Calculated properties

At the r²SCAN+U+rVV10 level, C4H6FeO6 (space group P212121) shows a magnetic moment of 0.00 μB per atom.

At the r²SCAN+rVV10 level, Pu2H2I3Br (space group P3m1) shows a magnetic moment of 0.00 μB per atom.

At the r²SCAN level, Ba3Mg2 (space group P4/mmm) shows a magnetic moment of 0.03 μB per atom.

According to r²SCAN, GeTe2Zr6 (space group No. 189) has a magnetic moment of 0.13 μB per atom.

At the r²SCAN level, B4MnV (space group No. 119) shows a magnetic moment of 0.00 μB per atom.

According to r²SCAN, MnTa4S8 (space group P63/mmc) has a magnetic moment of 0.30 μB per atom.

According to r²SCAN, ScRu3Al2 (space group Cmmm) has a magnetic moment of 0.08 μB per atom.

At the r²SCAN level, CoTi2Zn (space group No. 123) shows a magnetic moment of 0.00 μB per atom.

According to r²SCAN, P5UY4 (space group No. 71) has a magnetic moment of 0.00 μB per atom.

At the r²SCAN level, Co3RhS6 (space group No. 148) shows a magnetic moment of 0.00 μB per atom.

According to r²SCAN+U, Cs3Fe2F9 (space group P63/mmc) has a magnetic moment of 0.00 μB per atom.

According to r²SCAN, CaF5Pd (space group No. 71) has a magnetic moment of 0.00 μB per atom.

At the r²SCAN level, FeV5W4 (space group No. 123) shows a magnetic moment of 0.04 μB per atom.

At the r²SCAN level, CoIrSnTi (space group No. 216) shows a magnetic moment of 0.50 μB per atom.

According to r²SCAN, Ag2GdO4Y (space group No. 164) has a magnetic moment of 0.00 μB per atom.

According to r²SCAN, Ba3LaO9Pt2 (space group No. 15) has a magnetic moment of 0.07 μB per atom.

At the r²SCAN level, AuGa2Ti5 (space group No. 140) shows a magnetic moment of 0.00 μB per atom.

According to r²SCAN, Ti2CoCu (space group Fm-3m) has a magnetic moment of 0.01 μB per atom.

According to r²SCAN+U+rVV10, AgMoCl6 (space group R-3) has a magnetic moment of 0.12 μB per atom.

At the r²SCAN level, B4Ni2Sc (space group No. 71) shows a magnetic moment of 0.03 μB per atom.

At the r²SCAN level, Al2SnSr6 (space group No. 71) shows a magnetic moment of 0.05 μB per atom.

According to r²SCAN, Ca3MnN8Nb3 (space group No. 166) has a magnetic moment of 0.00 μB per atom.

At the r²SCAN level, Nb6CrGa2 (space group P-62m) shows a magnetic moment of 0.00 μB per atom.

According to r²SCAN+U, AlFeO8W2 (space group No. 2) has a magnetic moment of 0.00 μB per atom.